Simulation summary

Within binary-encounter-Bethe (BEB) theory on G0W0 levels//ωB97X-D3(BJ), gaseous GaH2(SMe) (name: dihydrido(methanethiolato)gallium) (remark: not checked against measurements) is found to have a peak position of the electron-impact ionization cross section of 66 eV. Within ωB97M-V//ωB97X-D3(BJ), the metathesis reaction MoO2F2 + TiCl4 → MoO2ClF + TiCl3F in the gas phase (remark: not checked against measurements) is found to have an enthalpy change from reactants to products at 298 K of -25.1 kJ mol⁻¹, a ΔrG(100 °C, 1 bar) of -32.0 kJ mol⁻¹, a ΔrG(200 °C, 1 bar) of -33.9 kJ mol⁻¹, a ΔrG(300 °C, 1 bar) of -35.9 kJ mol⁻¹ and a ΔrG(400 °C, 1 bar) of -38.0 kJ mol⁻¹. An ordered monolayer of the phosphonic acid C8H19O3P (R-PO(OH)2 → RPO3H* + ½ H2, R = octyl) on clean (100) facet of TiC (molecules packed at 3.57 per nm², 1 to a cell) was studied in rev-vdW-DF2 (remark: not checked against measurements), where its average reaction energy per adsorbate (uncoated surface and gas as reference, negative = favourable) equals -2.39 eV, its ΔE_rxn per unit area (vs uncoated surface + gas, negative if exothermic) equals -8.5 eV/nm² and its work function Φ of the uncoated substrate equals 4.72 eV. the gas-phase oxidative addition CuCp + H2O → CuHCp(OH) was studied in transition-state theory with Eckart tunneling on ωB97M-V//ωB97X-D3(BJ) (remark: this method missed its lab check on rates; may be far slower at low pressure), where its log10 of the per-collision reaction probability at 100 °C in the high-pressure limit equals -17.0, its log10 of the per-collision reaction probability at 200 °C in the high-pressure limit equals -14.1, its log10 of the per-collision reaction probability at 300 °C in the high-pressure limit equals -12.2 and its log10 of the per-collision reaction probability at 400 °C in the high-pressure limit equals -10.8.